Te4O9 [R-3] by OFR2 (remark: doubtful: it includes the strain energy of another functional's geometry) => formation energy -1.0 eV/atom
Cd₄STe₃ [Cm, monoclinic] by PBEsol => formation energy -0.4 eV/atom
HfCl₂IBr [Pc, monoclinic] by r2SCAN+rVV10 => formation energy -1.9 eV/atom
Al₄BAs₅ [R3m, rhombohedral] by r2SCAN => formation energy -0.4 eV/atom
Ta₃Ge₂Sn [P3m1, trigonal] by LDA => formation energy 0.4 eV/atom
Sn₃Se₂ [I4/mmm, tetragonal] by rVV10 => formation energy -0.2 eV/atom
MoCr₈ [I4/mmm, tetragonal] by vdW-DF-cx (remark: doubtful: it includes the strain energy of another functional's geometry) => formation energy 0.0 eV/atom
HgZn₂Te₃ [P3m1, trigonal] by r2SCAN => formation energy -0.4 eV/atom
FrZnI₃ [P6₃/mmc, hexagonal] by r2SCAN => formation energy -1.2 eV/atom
SiGe [P-6m2, hexagonal] by LDA => formation energy 0.0 eV/atom
HfPtGe [Pnma] by PBEsol => formation energy -1.0 eV/atom
LaCu₂Ga₃ [P6/mmm, hexagonal] by LAK => formation energy -0.5 eV/atom
AgSn₂ [I4/mcm, tetragonal] by TPSS (remark: doubtful: it includes the strain energy of another functional's geometry) => formation energy -0.1 eV/atom
TaAl [P21/m] by RPA@r2SCAN => formation energy -0.2 eV/atom; vs experimental value: TaAl (phase not stated): formation enthalpy -19.2 kcal/mol (298 K)
Mg₂HgZn₂Te₅ [R3m, rhombohedral] by PET-OMAD-S (machine-learned potential) => formation energy -0.5 eV/atom
AuIn₂ [Fm-3m, cubic] by HSE06 => formation energy -0.3 eV/atom; vs experimental value: formation enthalpy -18 kcal/mol (298.15 K)
Ga3Al3B2As8 [R3m] by PBEsol => formation energy -0.1 eV/atom
W₂Nb₄C₅Si [P3m1, trigonal] by AM05 (remark: doubtful: it includes the strain energy of another functional's geometry) => formation energy -0.2 eV/atom
InAl₂CNO [R-3m, rhombohedral] by PBEsol => formation energy -0.9 eV/atom
HgBi₂F₈ [C2/m, monoclinic] by PET-MAD-S 1.6 (machine-learned potential) => formation energy -2.3 eV/atom
Cs₂RbNa₃As₂ [R-3m, rhombohedral] by LDA => formation energy -0.3 eV/atom
Sc3ZnGa3Ge2 [P-62m] by PBEsol => formation energy -0.6 eV/atom
SnGeSi6 [Amm2] by HSE06 (remark: doubtful: it includes the strain energy of another functional's geometry) => formation energy 0.1 eV/atom
Ge₃S₃Se₂Te [P3m1, trigonal] by optPBE-vdW => formation energy -0.2 eV/atom
Ti₄Ru [I4/m, tetragonal] by HSE06 => formation energy -0.4 eV/atom
Rb₃SbSe₄ [I-43m, cubic] by BEEF-vdW => formation energy -0.9 eV/atom
SiSb₂Se₄ [R-3m, rhombohedral] by rev-vdW-DF2 => formation energy -0.2 eV/atom
Ti2MoAl [P4/mmm] by r2SCAN => formation energy -0.4 eV/atom
Zn₃GaN₄ [P-43m, cubic] by PBEsol => formation energy 0.3 eV/atom
TaWRe₂P₄ [Fmm2, orthorhombic] by HSE06 => formation energy -0.5 eV/atom
Li₃TaO₄ [C2/m, monoclinic] by WC => formation energy -2.6 eV/atom
Ti₂VMo₉ [Immm, orthorhombic] by HSE06 => formation energy -0.1 eV/atom